Simulation summary

Crystal & Space group & System & Method & Remark & Result \\
\hline
monoclinic hafnium dioxide & #14 & pair made of a lanthanum dopant on a hafnium site and a tin dopant on a hafnium site, global-minimum configuration found for each charge state & DD-r2SCAN & not checked against measurements & lowest principal value of the elastic dipole (positive if it expands the crystal) (charge -1, Fermi level at the valence band top) 13.5 eV; middle principal value of the elastic dipole (positive if it expands the crystal) (charge -1, Fermi level at the valence band top) 18.9 eV; highest principal value of the elastic dipole (positive if it expands the crystal) (charge -1, Fermi level at the valence band top) 32.0 eV \\
elementary step NH3(ads) + Cl(ads) → NH2(ads) + HCl(ads) on C54-TiSi2(131) (Si/Ti termination, axes a < b < c) & - & - & harmonic transition-state theory on optB88-vdW//rev-vdW-DF2 & the same calculation in rev-vdW-DF2 missed its lab check on barriers; freeing the products takes more than this barrier; a reactant or product has no intact minimum & log10 of the forward rate constant in s⁻¹ (200 °C, per site at unit coverages) -10.4; log10 of the forward rate constant in s⁻¹ (300 °C, per site at unit coverages) -6.5; log10 of the forward rate constant in s⁻¹ (400 °C, per site at unit coverages) -3.7 \\
β-Si3N4(0001) slab terminated by 6.0 NH2 and 6.0 NH per square nanometer of surface & - & surface N atom (bonded to 2 H and Si, and to Co of the adsorbate; donating an H bond to N; level with the adsorbate-free surface's top heavy atom) beside the adsorbed product of the step Co(CO)3(NO) → Co(CO)2(NO)* + CO, θ = 0.67 nm⁻² & r2SCAN+rVV10 & the product may have lower forms & bond length N-H 1.02 Å; bond length N-Si 1.77 Å; bond length N-Co (to the adsorbate) 2.06 Å; hydrogen-bond length from H to its acceptor (donated to N) 2.01 Å \\
the reactant complex of the gas-phase protolysis Cu(acac)2 + (CH3)3CNH2 → Cu((CH3)3CNH)(acac) + Hacac & - & doublet; Hacac: acetylacetone (enol), acac: acetylacetonate & ωB97X-D3(BJ) & - & entropy at 298 K and 1 bar relative to the separated reactants -167.7 J/(mol K); total Hirshfeld charge on the first reactant's atoms -0.08 e; net spin population on the first reactant's atoms 1.00 \\
In2O3 (amorphous) & - & O atom (neighbours In at 2.12 Å (which has 6 O), In at 2.14 Å (6 O), In at 2.16 Å (5 O)), undefected host, quenched structure no. 6, broadening width 1 eV, energies corrected to reproduce the experimental peak in ZnO & r2SCAN with half a core hole & not checked against measurements; a learned potential made the glass & peak cross-section of the O K-edge absorption (1st of 2 peaks) 1.09 Mb; peak cross-section of the O K-edge absorption (2nd of 2 peaks) 1.01 Mb \\
wurtzite gallium mononitride & #186 & pair made of an iron dopant on a gallium site and hydrogen in an interstitial position, global-minimum configuration found for each charge state & DFT-HSE06 & not checked against measurements & change in formation energy at a hydrostatic volume change of -1.5% (charge 0) 144 meV; change in formation energy at a hydrostatic volume change of +1.5% (charge 0) -142 meV; change in formation energy at -2% biaxial strain in the (001) plane (charge 0) 302 meV; change in formation energy at +2% biaxial strain in the (001) plane (charge 0) -339 meV; change in formation energy at -1% strain under uniaxial stress along [100] in the most favourable orientation (charge 0) 28 meV; change in formation energy at +1% strain under uniaxial stress along [100] in the most favourable orientation (charge 0) -71 meV \\
hexagonal boron nitride & - & boron vacancy, spin state with total moment 1 μB for defect charge -2 and 0 μB for defect charge -3, metastable form of the defect at charge -2 & HISS & an unsure charge correction; such values missed their lab check & vertical emission energy if radiative (electron capture at charge -2) 0.75 eV; vertical photoionization energy (electron release from charge -3) 3.07 eV; vertical emission energy if radiative (hole capture at charge -3) 3.19 eV; vertical photoionization energy (hole release from charge -2) 5.51 eV \\
InGaZnO4 & P2/m & Tc on Ga's site, Ga and Zn ordered in rows, charge 0, spin 2, about Cs symmetry, nucleus: Ga with 5 O at 1.84 to 2.23 Å, 3.41 Å from the atom with the most spin, mean of 2 alike & PBEsol on HSE06 geometries & - & quadrupole coupling eQVzz/h of ⁶⁹Ga 14.0 MHz; net spin on the atom (in its Voronoi cell) 0.017 electrons \\
substitutional Zr at a site 0.7 Å below the Mo(111) surface & - & - & RPBE on rescaled rev-vdW-DF2 geometries & the same calculation in rev-vdW-DF2 missed its lab check on pure metals & substitution energy (Zr taken from solid Zr, Mo returned to solid Mo) -0.19 eV; segregation energy (from the like site 5.2 Å deep, negative if this site is favored) -0.32 eV \\
amorphous In-Ga-Zn oxide (In:Ga:Zn = 10:1:1) & - & O atom (neighbours Zn at 2.05 Å (which has 4 O), In at 2.21 Å (5 O), In at 2.22 Å (5 O), In at 2.27 Å (5 O); 1.64 Å from the defect) at an O vacancy (charge +2; the missing O was bonded to 2 In and 1 Zn; nearest metals Zn at 1.9 Å, In at 2.2 Å, In at 2.3 Å, In at 3.2 Å and In at 3.5 Å) & r2SCAN ΔSCF & not checked against measurements; a learned potential made the glass; without the cell's charged background, about 0.2 eV higher per unit of positive charge & core-level O 1s binding-energy shift (relative to its element's mean in the defect-free film) 0.59 eV \\
zinc blende gallium monophosphide & - & palladium dopant on a gallium site, spin state with total moment 3 μB for defect charge 0 and 2 μB for defect charge -1 & DFT-HSE06 & the spin is unsure; such values missed their lab check & relaxation energy (charge 0, from the geometry of charge -1) 0.21 eV; Huang Rhys factor (charge 0, from the geometry of charge -1) 13; effective phonon energy (charge 0, along the 0/-1 configuration coordinate) 15 meV; relaxation energy (charge -1, from the geometry of charge 0) 0.19 eV; Huang Rhys factor (charge -1, from the geometry of charge 0) 12; effective phonon energy (charge -1, along the 0/-1 configuration coordinate) 14 meV \\
ferroelectric lithium metaniobate & #161 & copper dopant on a niobium site & DFT-HSE06 & less sure for a partly filled d or f shell; the host's gap is unsure; this method missed its lab check & transition level above valence band (+3/+1) 1.42 eV; transition level below conduction band (+3/+1) 3.71 eV; transition level above valence band (+1/-2) 1.78 eV; transition level below conduction band (+1/-2) 3.35 eV; transition level above valence band (-2/-3) 2.11 eV; transition level below conduction band (-2/-3) 3.02 eV \\
(101) face of α-cristobalite (SiO2) bearing 4.9 single silanols (≡Si–OH) per square nanometre & - & reaction O-Ta(NMe2)4* + H2 → O-TaH(NMe2)3* + HNMe2 (co-reactant's ligand exchange; following O-H* + Ta(NMe2)5 → O-Ta(NMe2)4* + HNMe2; the grafted Ta is bonded to one O of the surface), lateral cell size 1.63 nm² & RPBE//r2SCAN+rVV10 & not checked against measurements & adsorption energy before reaction (negative if bound) 0.05 eV; reaction energy (from the separated reactants to the separated products) 0.09 eV; reaction energy (from the separated reactants to the separated products, at the best site found) -0.21 eV; reaction energy (from the separated reactants to the adsorbed products, before desorption) 0.13 eV; desorption energy of the gaseous product -0.04 eV \\
InMe3 adsorbed on Ge(111), with one H on each top Ge atom & - & coverage 0.80 per nm², reacted: split into InC2H6 (on Ge) and CH4 (with H from the surface, unbound), 1 In-C bond opened & RPBE-D3//r2SCAN+rVV10 & not checked against measurements; other products may be lower & reactive adsorption energy from the gas (negative if exothermic) -1.63 eV \\
(Mg, Hf) co-doped layered hexagonal AlN with 8.33% Mg and 8.33% Hf on the cation sites, layers held flat & - & εxx = εyy = -2% referred to the wurtzite phase's (0001) plane, one SQS realization, Al40Mg4Hf4N48 & HSE06 on r2SCAN+rVV10 geometries & not checked against measurements & energy relative to the wurtzite film 472.7 meV per formula unit \\
α-aluminium oxide & - & pair made of a carbon dopant on an aluminum site and an oxygen vacancy, spin state with total moment 2 μB for defect charge -1 and 1 μB for defect charge -2 & DFT-r2SCAN & the same atoms are lower as another defect; it has rearranged away from the named sites & mass-weighted displacement ΔQ between the charge states (-1/-2) 1.54 amu^½ Å; largest displacement of an atom between the charge states (-1/-2) 0.27 Å \\
aqueous reaction HF + [SiF3(OAl(OH)3)]⁻ → SiF4 + [Al(OH)4]⁻ & - & undissociated species, c = 1 mol/L, pure H2O as implicit solvent only & LC-ωPBE-D3(BJ)/SMD//B3LYP-D4 & checked against only a few measurements; the continuum hydrates HF too weakly; continuum solvation is poor at so high a charge & Gibbs energy of reaction at 25 °C 33.4 kJ/mol \\
4H-carborundum & #186 & pair made of a sulfur dopant on a carbon site and a carbon interstitial, at a hexagonal (h) C lattice site, total spin moment 0 μB in the 0 charge state and 1 μB in the -1 charge state & HISS + one-dimensional multiphonon theory with HSE06 coupling & it has rearranged away from the named sites; such values missed their lab check badly, and real capture can be far faster & direct multiphonon capture cross-section at 300 K (electron capture at charge 0) 8.5e-15 cm² \\
gas-phase silylation NbCp(CO)4 + SiH4 → Nb(SiH3)(CO)4 + CpH & - & - & ωB97X-D3(BJ) & - & H-C distance (new bond in the second product) 1.11 Å; H-C Mayer bond order (new bond in the second product) 0.92 \\
Ti2N & P42/mnm & Hf migration by the vacancy mechanism, on Ti's site, paired with a vacancy of Ti & optB86b-vdW on r2SCAN geometries & not checked against measurements; activation energies built on it missed their lab check & migration barrier (along [001]) 2.31 eV; upper bound on the migration barrier (in all three dimensions) 2.34 eV; top of the highest hop in which the guest moves (above the lowest guest-vacancy pair) 2.20 eV \\
aqueous cleavage of the Y-O bond of Y(OH)2(H2O)-OSi(OH)3 (a cluster model of a silicate of Y) by water & - & neat H₂O, hydrolytic route, 3 added explicit H₂O & r2SCAN-D4/SMD//B3LYP-D4 & this method missed its lab check; includes the metal's uptake of water; the metal may hold too few waters; forms with a further bridge, which can be much lower, were left out & Gibbs energy of the transition state relative to the separated reactants (Y-O breaks, 25 °C) -20.8 kJ/mol \\
an O vacancy near the interface of amorphous SiO2 on β-Ga2O3(-201) & - & 3.8 Å into the β-Ga2O3 from interface 2, at a site bonded to 3 Ga & TASK & one site in one model; the same calculation in HSE06 missed its lab check & effective correlation energy U (charge +1) -0.77 eV \\
amorphous In-Ga-Zn oxide (In:Ga:Zn = 2:1:3) & - & O atom (neighbours Zn at 1.89 Å (which has 3 O), Ga at 1.90 Å (5 O), In at 2.12 Å (6 O)), defect-free, quenched sample 7, 1 eV broadening, energy scale calibrated to ZnO's measured peak & r2SCAN with a full core hole & not checked against measurements; a learned potential made the glass & peak cross-section of the O K-edge absorption (1st of 4 peaks) 1.08 Mb; peak cross-section of the O K-edge absorption (2nd of 4 peaks) 0.65 Mb; peak cross-section of the O K-edge absorption (3rd of 4 peaks) 0.79 Mb; peak cross-section of the O K-edge absorption (4th of 4 peaks) 0.37 Mb \\
ZrN & Fm-3m & free-standing 3.04 nm thick (111) film, 23 atomic layers, both faces Zr-terminated, 300 K, current along [1-21] & PBEsol + non-self-consistent spin-orbit coupling on rescaled r2SCAN geometries & not checked against measurements; functionals differ widely on its moments; run without spin, though it may be magnetic & ballistic conductance per width 28.0 G₀/nm; ballistic conductance per cross-sectional area 0.718 ×10¹⁵ S/m²; ratio to the bulk's ballistic conductance per area 0.626; ratio to the bulk's conductivity (at the same constant relaxation time) 0.358 \\